Compound  Space group  Method  ρ_calc [g/cm^3]  E_coh per atom [eV atom⁻¹]  Total density of states (TDOS) at EF [per eV per atom]
hexagonal zirconium zinc antimonide Zr₅ZnSb₃  P6₃/mcm  DFT-r2SCAN  7.80  4.99  0.42